* tetragonal CoMn₂V₃ (P4/mmm): r2SCAN meta-GGA atomic volume 12.6 A^3/atom